1. PdSe₂(001) grown on Ge(100): r²SCAN+rVV10 with HSE06 band edges ΔEv (PdSe₂ relative to Ge) -0.529 eV
2. Fm-3m Au(111) on F-43m AlSb(110), fit 3: r²SCAN+rVV10 (remark: this method failed a lab check: work of separation) work of separation W_sep 1.41 J m-2
3. Im-3m Na(110) on Immm Ti3B4(001): r²SCAN+rVV10 work of separation W_sep 0.878 J m-2, shortest film–substrate distance 3.39 angstrom, work function difference (Na minus Ti₃B₄) -0.991 eV
4. Ba₃Nb₂O₈(0001) grown on WSe₂(0001): r²SCAN+rVV10 with HSE06 band edges ΔEv (Ba₃Nb₂O₈ relative to WSe₂) -0.535 eV, ΔEc (Ba₃Nb₂O₈ relative to WSe₂) 4.24 eV
5. InP/InAlAs (In content 6.25%), strained to InP (001): HSE06+SOC ΔEc (In₀.₀₆₂₅Al₀.₉₃₇₅As relative to InP) 0.376 eV, ΔEv (InP relative to In₀.₀₆₂₅Al₀.₉₃₇₅As) -0.101 eV, theoretical band gap Eg of InP 1.38 eV, theoretical band gap Eg of In₀.₀₆₂₅Al₀.₉₃₇₅As 1.66 eV
6. Cmcm TiSi2(001) on R-3m PdCoO2(01-12): r²SCAN+rVV10 work of separation W_sep 2.50 J m-2, shortest film–substrate distance 1.72 angstrom, work function difference (TiSi₂ minus PdCoO₂) -0.545 eV
7. IrP₃(110) deposited on InGaSb₂(100) [zincblende (110)]: r²SCAN+rVV10 work of separation W_sep 1.32 J m-2, shortest film–substrate distance 2.54 angstrom
8. CaNb₂O₆(010) deposited on t-ZrO₂(001): r²SCAN+rVV10 work of separation W_sep 2.38 J m-2, shortest film–substrate distance 2.08 angstrom, interface dipole (ID) -0.794 eV
9. KSmS₂(10-14) grown on CaHBr(001): r²SCAN+rVV10 with HSE06 band edges (remark: 4f levels left out) ΔEv (KSmS₂ relative to CaHBr) 1.98 eV, ΔEc (KSmS₂ relative to CaHBr) -0.0804 eV
10. La6In2C [Fm-3m]: r²SCAN atomic volume 30.6 Å^3/atom
11. 1L-LaOCl/1L-ZrSe₂: r²SCAN+rVV10 interfacial binding energy (Eb) 11.3 meV/Å², interlayer separation 3.35 angstrom, interfacial dipole shift -0.0918 eV
12. HfSi₂(010) deposited on t-HfO₂(001): r²SCAN+rVV10 shortest film–substrate distance 2.08 angstrom, interface dipole (ID) 0.0158 eV
13. NaHoS₂(10-14) grown on ZnAl₂O₄(100): r²SCAN+rVV10 with HSE06 band edges (remark: 4f levels left out) ΔEv (NaHoS₂ relative to ZnAl₂O₄) 1.44 eV, ΔEc (NaHoS₂ relative to ZnAl₂O₄) -1.49 eV
14. 4H-SiC channel with an amorphous Si₀.₇Sn₀.₃O₂ dielectric: dielectric-dependent PBE0 (remark: a learned potential made the glass) theoretical insulator bandgap Eg 6.85 eV
15. Nb4Sn3 [I-43d]: r²SCAN bulk modulus B 140 GPa
16. SiO₂(001) [P4₁2₁2] deposited on hexagonal GaN(10-10): r²SCAN+rVV10 shortest film–substrate distance 1.76 angstrom, interface dipole (ID) 0.504 eV
17. CdP₂(100) deposited on Cs₂TeCl₆(111), lattice match 2: r²SCAN+rVV10 work of separation W_sep 0.264 J m-2, shortest film–substrate distance 2.78 angstrom, interface dipole (ID) 0.802 eV
18. RbHoO₂(10-11) grown on tetragonal BaTiO₃(110): r²SCAN+rVV10 with HSE06 band edges (remark: 4f levels left out) ΔEv (RbHoO₂ relative to BaTiO₃) -0.472 eV, ΔEc (RbHoO₂ relative to BaTiO₃) 1.31 eV
19. Ag(100) deposited on ZnAl₂O₄(100), lattice match 3: r²SCAN+rVV10 shortest film–substrate distance 2.27 angstrom, interface dipole (ID) -1.76 eV
20. Im-3m Li(100) on Pmmn Cu3Sn(001), fit 3: r²SCAN+rVV10 work of separation W_sep 1.67 J m-2, shortest film–substrate distance 2.35 angstrom, work function difference (Li minus Cu₃Sn) -1.51 eV
21. Pmc21 AlInN2(010) [wurtzite (10-10)] on Cmc21 Si2N2O(110): r²SCAN+rVV10 with HSE06 band edges ΔEv (AlInN₂ relative to Si₂N₂O) 1.16 eV, ΔEc (AlInN₂ relative to Si₂N₂O) -2.97 eV
22. LaNi₂(110) deposited on Mg₃Nb₆O₁₁(11-20): r²SCAN+rVV10 shortest film–substrate distance 1.97 angstrom, interface dipole (ID) -0.468 eV
23. hexagonal MoTe₂(0001) grown on RbLaO₂(0001): r²SCAN+rVV10 with HSE06 band edges ΔEv (MoTe₂ relative to RbLaO₂) -0.127 eV, ΔEc (MoTe₂ relative to RbLaO₂) -3.66 eV
24. InGaAs (In content 87.5%)/In₀.₇₅Ga₀.₂₅As₀.₅P₀.₅, strained to InP (001): HSE06+SOC ΔEc (In₀.₇₅Ga₀.₂₅As₀.₅P₀.₅ relative to In₀.₈₇₅Ga₀.₁₂₅As) 0.278 eV, ΔEv (In₀.₈₇₅Ga₀.₁₂₅As relative to In₀.₇₅Ga₀.₂₅As₀.₅P₀.₅) 0.312 eV, theoretical band gap Eg of In₀.₈₇₅Ga₀.₁₂₅As 0.369 eV, theoretical band gap Eg of In₀.₇₅Ga₀.₂₅As₀.₅P₀.₅ 0.960 eV